DFT results

At the PBEsol on rescaled r²SCAN geometries level, a free-standing 0.64 nm thick (110) film of IrAl (space group Pm-3m) (3 atomic layers, with 7.9 F atoms/nm² adsorbed in an ordered layer on the top face) (remark: not checked against measurements) shows an adsorption energy per F atom relative to ½ F<sub>2</sub> (negative = bound, no ZPE) of -3.37 eV.

At the r²SCAN level, a freestanding 0.62 nm (111) film of NiSi<sub>2</sub> (nickel disilicide) (space group #225) (6 atomic planes, both surfaces ending in Si 0.78 Å above the adjacent Ni plane as cut, ordered F overlayer adsorbed on the upper surface at a coverage of 8 atoms nm⁻²) (remark: not checked against measurements) shows an adsorption energy per F atom relative to ½ F<sub>2</sub> (negative = bound, no ZPE) of -4.15 eV.

At the PBEsol on rescaled r²SCAN geometries level, a freestanding 0.68 nm (110) film of WSi<sub>2</sub> (tungsten disilicide) (space group #139) (3 atomic planes, ordered array of 5.6 F adatoms per nm² on the upper surface) (remark: not checked against measurements) shows an adsorption energy per F atom relative to ½ F<sub>2</sub> (negative = bound, no ZPE) of -3.63 eV.

At the RPBE on rescaled r²SCAN geometries level, a freestanding 3.1 nm (111) film of Cu (copper) (space group #225) (15 atomic planes, ordered array of 9 F adatoms per nm² on the upper surface) (remark: not checked against measurements) shows an adsorption energy per F atom relative to ½ F<sub>2</sub> (negative = bound, no ZPE) of -2.46 eV.

According to RPBE on rescaled PBEsol geometries, a freestanding 0.8 nm (110) film of CoAl (cobalt aluminide) (space group #221) (4 atomic planes, ordered array of 8.9 F adatoms per nm² on the upper surface) (remark: not checked against measurements) has an adsorption energy per F atom relative to ½ F<sub>2</sub> (negative = bound, no ZPE) of -3.40 eV.

According to r²SCAN, a freestanding 0.8 nm (100) film of CuAl<sub>2</sub> (copper dialuminide) (space group #140) (8 atomic planes, both surfaces truncated at the Al plane 1.09 Å above the next Al plane, ordered array of 3.5 F adatoms per nm² on the upper surface) (remark: not checked against measurements) has an adsorption energy per F atom relative to ½ F<sub>2</sub> (negative = bound, no ZPE) of -4.57 eV.

According to PBEsol on rescaled r²SCAN geometries, a freestanding 1.84 nm (010) film of NiSi (nickel monosilicide) (space group #62) (11 atomic planes, ordered array of 3.5 F adatoms per nm² on the upper surface) (remark: not checked against measurements) has an adsorption energy per F atom relative to ½ F<sub>2</sub> (negative = bound, no ZPE) of -4.22 eV.